An isolated sheet of titanium tin selenide TiSn2Se6 [C2/m] (thickness of 2 layers) was studied in r2SCAN+D3(BJ), where its mean NN distance equals 2.632 Å, its vertical height h between the lowest and highest atoms equals 9.427 Å and its average spacing between adjacent layers equals 6.183 Å.
Within HSE06 hybrid DFT, a Ta_Mg center in geikielite (TiMgO3) (site fraction 1/14) is found to have a calculated largest spacing between adjacent energy levels near the Fermi level of 3.572 eV, a calculated HOMO-LUMO energy gap ΔEHL of 1.451 eV, a net magnetic moment of the simulation cell (spin only) of 3 Bohr magnetons and a highest spin magnetic moment among all atomic sites of 0.610 Bohr magnetons. Measurements on undoped TiMgO3 (geikielite, R-3) find a band gap of 3.7 eV.
TaNbCo3Al3 [P4mm] was studied in r2SCAN meta-GGA, where its average DOS within approximately ±0.4 eV of the Fermi level equals 0.610 states/eV per atom, its near-EF spin polarization equals -8.71 % and its highest spin magnetic moment among all atomic sites equals 1.394 Bohr magnetons.
The (010) surface of Fe2Zr3Si4 [C2/m] (5.8 Å film) was studied in HSE06 hybrid DFT, where its average DOS within approximately ±0.2 eV of the Fermi level equals 0.292 states/eV per atom, its near-EF spin polarization equals -6.31 % and its highest spin magnetic moment among all atomic sites equals 3.009 Bohr magnetons.
Within DFT (PBEsol), Sc3NiAl5 intermetallic [P-62m] is found to have an average DOS within approximately ±0.2 eV of the Fermi level of 0.363 states/eV per atom, a GH of 69.46 GPa, a Hill-averaged Young's modulus of 168.2 GPa, a second-order elastic constant C11 of 177.5 GPa, a second-order elastic constant C12 of 51.75 GPa and a second-order elastic constant C13 of 65.81 GPa.
Within HSE06 hybrid DFT, stannite-type InZn2CuS4 is found to have a ΔHf of -0.78 eV/atom.
Within r2SCAN meta-GGA, a Fe_B center in c-BP (site fraction 1/27) is found to have a substitution energy of 3.07 eV.
Within DFT (PBEsol), the (1 0 0) surface of CaRhBi2 intermetallic [P4/nmm] (9.0 Å slab) is found to have a surface energy σ of 0.64 J/m2.
Within EAM (force field), Fe5Pt3Pd2 intermetallic [P4/mmm] is found to have a lowest zone-center optical phonon frequency (negative if imaginary) of 41.51 cm⁻¹.
Within HSE06 hybrid DFT, a neutral In_Ga center (site 4 of 4) in indium gallium aluminum antimonide In3Ga4AlSb8 [Pm] (32-atom supercell) is found to have a calculated largest spacing between adjacent energy levels near the Fermi level of 0.452 eV and a calculated HOMO-LUMO energy gap ΔEHL of 0.452 eV.
Within HSE06 hybrid DFT, WSeTe [Pmmn] is found to have a calculated largest spacing between adjacent energy levels near the Fermi level of 1.307 eV and a calculated HOMO-LUMO energy gap ΔEHL of 1.307 eV.
An Au_Zn center in ZnCu2GeSTe3 [Cm] (site fraction 1/4) was studied in r2SCAN meta-GGA, where its cell parameter a equals 8.234 Å, its b-axis lattice constant equals 8.312 Å, its lattice constant c equals 7.091 Å, its average of the 4 shortest interatomic distances from the doping site equals 2.656 Å and its volume change per atom equals 0.334 %.
A Cd_Li center in lithium iron titanium oxide LiFeTi2O6 [R3] (site fraction 1/4) was studied in SOGGA (remark: not the ground state), where its net magnetic moment of the simulation cell (spin only) equals 19 Bohr magnetons and its highest spin magnetic moment among all atomic sites equals 3.885 Bohr magnetons.
the manganese zinc gallium oxide MnZnGa4O8 [F-43m] was studied in BEEF-vdW, where its average electron effective mass equals 0.21 m0.
Within HSE06 hybrid DFT, Sr2Ca2Au [C2/m] is found to have an average DOS within approximately ±0.4 eV of the Fermi level of 0.825 states/eV per atom.
The (1 1 1) surface of Sc3Ga intermetallic [Pm-3m] (10.0 Å slab) was studied in r2SCAN meta-GGA, where its surface energy σ equals 1.26 J/m2.